First-principles data

compound & space group & method & remark & result \\
\hline
C7H4O6Ru & P21/c & r2SCAN+rVV10 & - & convex hull distance ΔE_hull 224 meV per atom; cohesive energy of the solid 5.43 eV per atom; D_calc 2.18 g/cm^3 \\
LTT Pr2NiO4 & - & HSE06 & 4f levels left out & computed VBM–CBM gap 3.31 eV \\
Mg6Ag10Zn & P-31m & r2SCAN & - & small-sphere absorption in water over the 400–700 nm range 16 μm²/μm³; small-sphere absorption in water over the 700–1350 nm range 1.5 μm²/μm³ \\
LaPd6As4 & P-6m2 & r2SCAN & - & imaginary part of the interband dielectric function at 0.5 eV 87; imaginary part of the interband dielectric function at 0.75 eV 55; imaginary part of the interband dielectric function at 1 eV 39; imaginary part of the interband dielectric function at 1.25 eV 24; imaginary part of the interband dielectric function at 1.5 eV 17; imaginary part of the interband dielectric function at 2 eV 12 \\
Cu2ZnSnSe2S2 & Fmm2 & r2SCAN & - & G-modulus 29.0 GPa; Young's modulus of elasticity 76.6 GPa; Poisson's ratio σ 0.32; D_calc 5.17 g/cm^3; incompressibility K 70.3 GPa; universal elastic anisotropy (A_U) 0.90 \\
Cs3NaOs2O8 & P-3m1 & HSE06 & - & computed VBM–CBM gap 2.47 eV \\
NbSeS & P-6m2 & r2SCAN+rVV10 & - & cell volume per atom 20.9 A^3/atom \\
Cu5PdCl12 & P-1 & r2SCAN+rVV10 shifted to the HSE06 gap & - & long-wavelength refractive index 2.04; ε_∞ 4.15; optical constant n at 589 nm 2.18; double refraction at long wavelengths 0.419; 589 nm birefringence 0.534; direct absorption onset at α = 1 μm⁻¹ 2.43 eV \\
K2Ag(CO3)2 & C2/m & r2SCAN & - & valence-band separation E_v1 − E_v2 within the VBM spin channel 0.51 eV \\
MgFeV(P2O7)2 & P1 & HSE06 & - & highest Fe on-site moment magnitude within atom-centered spheres 4.02 μ_B; highest V on-site moment magnitude within atom-centered spheres 1.53 μ_B; highest O on-site moment magnitude within atom-centered spheres 0.11 μ_B \\
Ta2VAu2 & I4/mmm & r2SCAN & - & mean Bader effective charge Q_B of Ta 0.63 e; mean Bader effective charge Q_B of V 0.42 e; mean Bader effective charge Q_B of Au -0.84 e \\
Re3Pd & P63/mmc & r2SCAN & - & 5d orbital population per Re atom (occupied states) 5.9; rhenium 5d band centre (filled states only, Fermi level at zero) -3.43 eV; 4d orbital population per Pd atom (occupied states) 9.0; palladium 4d band centre (filled states only, Fermi level at zero) -4.44 eV \\
Y2Ni4Ge3Si & P-4m2 & r2SCAN & - & unscreened Drude plasma energy 4.81 eV; minimum Drude plasma frequency over polarization directions 3.99 eV; lowest bulk plasmon energy 16.79 eV; localised surface plasmon Q factor (−ε_1/ε_2) for 633 nm light 0.30; solar absorptance of an opaque sample 42 %; T_vis of a 10 nm film 38 % \\
SrMg2Pt4Ge4 & I-42m & r2SCAN & - & L* value 75; a* -1; CIELAB yellow-blue coordinate b* 6; CIELAB chroma 6 \\
CdC2H3PO3·H2O & Pmn21 & r2SCAN+rVV10 & - & G-modulus 12.4 GPa; Young's modulus of elasticity 30.9 GPa; Poisson's ratio σ 0.25; D_calc 3.03 g/cm^3; incompressibility K 17.6 GPa; universal elastic anisotropy (A_U) 2.1 \\
CaCuAl & Pbcm & r2SCAN & - & Cu–Al nearest-neighbor distance 2.57 angstrom; Ca–Cu nearest-neighbor distance 2.91 angstrom \\